Simulation summary

* AlB2-type hafnium diboride in P6/mmm, uniaxial strain ε = +1.6% along [0001]: LDA calculated band gap 0.00 eV [measured: unstrained HfB2 (P6/mmm): band gap 0 eV (a metal, no gap)]
* RbLiNb2O6 in R32: SevenNet-0 (machine-learned potential) volume 13.0 Å³ per atom
* Ga2TeSe in R3m: LDA lowest optical phonon at the zone centre (negative if imaginary) 52.36 cm⁻¹
* InAlP2 in P3m1: PBE volume 23.5 Å³ per atom
* rock-salt RbBr in Fm-3m: PBEsol hole mass (harmonic mean over directions) 1.333 m_e
* BaNi2GeSi in I4mm: PBE formation energy -0.48 eV per atom
* HfZrSi2O8 in I-4m2, +1% biaxial strain in the (110) plane: PBEsol strain normal to the (110) plane -1.179 %
* Rb2CsScF6 in I4/m: PBEsol volume 20.2 Å³ per atom
* zincblende indium monophosphide in F-43m, under biaxial strain of +2% in the (001) plane: HSE06@PBE calculated smallest direct gap 0.809 eV [measured: unstrained InP (sphalerite, F-43m): band gap 1.35 eV (at Γ)]
* NiMnSb in I-4m2: WC (remark: not the ground state) net magnetic moment 0.00 μB per atom [measured: NiMnSb (cubic, F-43m): saturation moment per atom 1.31 μB]
* Bi2SbTe2S in P-3m1: LDA volume 28.5 Å³ per atom
* rocksalt hafnium(IV) carbide in Fm-3m, under biaxial strain of +1.5% in the (110) plane: AM05 density of states within about 0.2 eV of the Fermi level 0.146 states/eV per atom